Simulation summary

crystal & case & functional & remark & result \\
\hline
F-terminated Si0.5Ge0.5(100)-(2×1) surface with one F per dimer atom & etch step (*Si)SiF3 + F(g) → *Si• + SiF4(g) (F• breaking the last Si-Si back bond; once the site has reacted with 2 F2), starting site geometry: one Si bound to F (1.56 Å), F (1.58 Å), F (1.59 Å) and Si (2.34 Å), cell area: 1.22 nm² & r2SCAN+rVV10 & one random arrangement of the alloy & difference in zero-point vibrational energy between the separated products and the separated reactants 0.05 eV \\
a-SiBCN containing 8 at.% H (Si28B24N54C8H10 cell) & reaction B-N + CH3OH → B-OCH3 + H-N of one molecule with one B-N bond, one 1.47 Å bond screened for low product energy, nearest neighbours 3 N for the attacked B and 3 B for the leaving N, whose remaining bonds lie 96° and 118° from this one & r2SCAN+rVV10 & the glass is a bond-switching model; this glass's gap and easiest reactions may be those of defects; the molecule splits at another bond first; the attacked bond doesn't fully break & zero-point vibrational energy correction to the reaction energy (isolated molecule and bare glass as reactants) 0.11 eV \\
amorphous Al2SiO5 & reaction Si-O + HCl → Si-Cl + H-O of one molecule with one Si-O bond, at one 1.6 Å bond picked for a low transition state, with the attacked Si bonded to 4 O, and the leaving O to 1 Si and 1 Al at an angle of 115° to the bond & r2SCAN+rVV10 & a learned potential made the glass; other bonds change too; the molecule falls apart with no barrier; the attacked bond doesn't fully break & zero-point vibrational energy correction to the reaction energy (isolated molecule and bare glass as reactants) 0.15 eV \\
pristine TiN(100) surface & etch step ClF3(g) → Cl (on 1 Ti) + 3 F (each on 1 Ti) (ClF3 breaking its Cl-F bond), 1.16 nm² supercell & r2SCAN+rVV10 & - & reaction ZPE change, ΔZPE_rxn (product minus separated reactants) 0.00 eV \\
hydroxylated m-HfO2(-111) slab carrying 2.3 terminal OH and 2.3 bridging OH groups per square nanometre & reaction O-H* + O-Si(SiCl3)Cl2* → (O)2Si(SiCl3)Cl* + HCl (later ligand exchange; following O-H* + Si2Cl6 → O-Si(SiCl3)Cl2* + HCl; the grafted Si is bonded to one OH of the surface; SiCl3 = trichlorosilyl), cell area 1.31 nm² & r2SCAN+rVV10 & a surface group had already gained or lost an atom, unlike in the equation; the starting fragment isn't quite the equation's & ZPE correction to the reaction energy, to the separated products -0.13 eV \\
diamond(100)-(2×1), with one H on each dimer atom & etch step (*C)2(*CH)CH + I(g) → (*C)2(*CH)C• + HI(g) (I• taking H), 1.01 nm² cell & r2SCAN+rVV10 & without the halogen atom's spin-orbit coupling & difference in zero-point vibrational energy between the separated products and the separated reactants -0.20 eV \\
hydroxylated (0001) surface of wurtzite-type ZnO, bearing 5.6 bridging OH groups per square nanometre & reaction OH* + H2O2 → OOH* + H2O (surface group's replacement), 1.08 nm² supercell & r2SCAN+rVV10 & the polar slab has an unscreened field; the product isn't quite the equation's & zero-point vibrational contribution to the energy of reaction, from isolated reactants to isolated products -0.03 eV \\
amorphous Hf2Si2O5N2 & reaction Si-O + HBr → Si-Br + H-O of one molecule with one Si-O bond, at one 1.61 Å bond picked for a low transition state, with the attacked Si bonded to 3 O and 1 N, and the leaving O to 2 Si at an angle of 176° to the bond & r2SCAN+rVV10 & a learned potential made the glass; other bonds change too; the attacked bond doesn't fully break & zero-point vibrational energy correction to the reaction energy (isolated molecule and bare glass as reactants) 0.13 eV \\
MgCl2(10-14) surface & ligand transfer Cl* + Hacnac → acnac* + HCl (acnac = 4-iminopent-2-en-2-olate), which hands acnac to a top Mg atom (originally bonded to 5 Cl), 1.56 nm² supercell & r2SCAN+rVV10 & the product has a lower form & difference in zero-point vibrational energy between the separated products and the separated reactants -0.12 eV \\
H-terminated Ge(110) with one H per top-layer Ge atom & etch step (*Ge)(*GeH)GeH2 + H(g) → (*GeH)GeH3 + *Ge• (H• breaking the Ge-Ge back bond; once the site has reacted with 1 H2), 1.36 nm² supercell & r2SCAN+rVV10 & - & reaction ZPE change, ΔZPE_rxn (product minus separated reactants) 0.20 eV \\
clean Al(111) & reaction TiCl4 → TiCl3* + Cl* (dissociative adsorption), 1.10 nm² supercell & r2SCAN+rVV10 & - & difference in zero-point energy between the product and the separated reactants (product minus reactants) -0.01 eV \\
fluorinated (111) facet of bixbyite Y2O3 carrying 3.1 F per square nanometre & ligand transfer F* + HCl → Cl* + HF, which hands Cl to a top Y atom (originally bonded to 3 O and 3 F), 1.94 nm² supercell & r2SCAN+rVV10 & the ligand ends on another atom & difference in zero-point vibrational energy between the separated products and the separated reactants 0.06 eV \\
amorphous InGaZnO4 with 6.9 OH per nm² & reaction O-SnCl3* + H2O → O-SnCl2(OH)* + HCl (co-reactant's ligand exchange; following O-H* + SnCl4 → O-SnCl3* + HCl; the grafted Sn is bonded to one O and one OH of the surface), 1.16 nm² cell & r2SCAN+rVV10 & one patch of a glass that a learned potential made & vibrational zero-point energy of the separated products relative to the separated reactants -0.05 eV \\